First-principles data

formation of WO(N(CH3)2)F3 and SiH3F from WOF4 and SiH3N(CH3)2 by gas-phase ligand exchange by PW6B95-D3(BJ)//ωB97X-D3(BJ) (ωB97X-V for some structures) (remark: not checked against measurements) => activation enthalpy at 298 K (from separated reactants, singlet path) -28.0 kJ/mol
N vacancy with added OH near the interface of Al2O3 on GaN(0001), interface 1 (Al2O3 on Ga-polar GaN(0001)), 1.5 Å into the GaN by DFT-r2SCAN (remark: one site in one model; the passivant doesn't stay bonded at the defect; not checked against measurements) => binding energy (positive if bound) relative to a free OH radical (charge 0 before and after) 4.91 eV
4H-SiC, complex of As incorporated on the Si sublattice and vanadium incorporated on the Si sublattice, 4H polytype, charge 0, spin 1, on the hexagonal site of Si and the quasi-cubic site of Si, about Cs symmetry, nucleus: As with 4 C at 1.89 to 1.94 Å, part of the defect, 3.17 Å from the atom with the most spin by r2SCAN on HSE06 geometries (remark: the isotropic part lacks core polarization; in a test radical the isotropic part was over 25% off the all-electron value) => isotropic ⁷⁵As hyperfine coupling a 97.2 MHz, axial ⁷⁵As hyperfine coupling b (A∥ = a + 2b) 2.43 MHz
interstitial H near the interface of orthorhombic Hf0.5Zr0.5O2(100) on amorphous Al2O3, 5.4 Å into the amorphous Al2O3 from interface 2, bonded to 1 O at charge +1, bonded to 2 Al at charge -1 by HISS (remark: one site in one model; a metastable level in HSE06; the same calculation in HSE06 missed its lab check) => transition level above valence band of orthorhombic Hf0.5Zr0.5O2 (+1/0) 6.26 eV